DFT results

LC-ωPBE-D3(BJ)/SMD//B3LYP-D4 run on the aqueous oxidation of the Ge-H bond of GeH(GeH3)2-H (a cluster model of germanium) by HOCl, 3 further explicit waters, etchant at 1 mol/L, one-step oxidation (remark: this method missed its lab check; the change with temperature is unreliable; B3LYP-D4 and ωB97M-V disagree, so the saddle may be misplaced; ωB97M-V's barriers for Ge and SiGe are far above those from measured etch rates) finished: log10(k_Eyring/s⁻¹) per bond at 80 °C with 1 mol/L etchant = -10.2
rev-vdW-DF2//r2SCAN+rVV10 run on a-SiO2 slab with 4.1 surface OH per nm², reaction O-H* + Hf(NEtMe)4 → O-Hf(NEtMe)3* + HNEtMe (Hf(NEtMe)4 = tetrakis(ethylmethylamido)hafnium) at a full inhibitor layer of bis(dimethylamino)dimethylsilane (bound by SiMe2(NMe2)2 + H* → SiC4H12N* + C2H7N; 2.1 per nm²), slab cell with a surface area of 1.45 nm² (remark: not checked against measurements; one patch of a glass that a learned potential made; the slab has a lower form) finished: reaction energy from the separated reactants to the adsorbed products = -0.52 eV, overall energy change of reaction from isolated reactants to isolated products = -0.56 eV
B2GP-PLYP-D3(BJ)//ωB97X-D3(BJ) run on gas-phase dissociative electron attachment e⁻ + InMe2I → InMeI⁻ + CH3 (remark: not checked against measurements) finished: thermodynamic threshold energy at 0 K = 0.32 eV
transition-state theory on optB88-vdW//r2SCAN+rVV10 run on bare Ru(0001), reaction Hf(NMe2)4 → C8H23HfN4* + H* (by C-H scission; Hf(NMe2)4 = tetrakis(dimethylamido)hafnium) at a full inhibitor layer of acetic acid (bound by AcOH → C2H3O2* + ½ H2; 7.6 per nm²), 1.57 nm² cell, gas at 10 Pa (remark: not checked against measurements; a higher saddle may lie on the way; the inhibitors move aside, over an unknown barrier; with estimated vibrations) finished: Arrhenius activation energy for reaction from the adsorbed state (250 °C) = 2.78 eV, log10 of the surface reaction rate constant relative to the adsorbed state, k in s⁻¹, T = 250 °C = -18.1, log10 of the reactive sticking coefficient at 250 °C = -30.8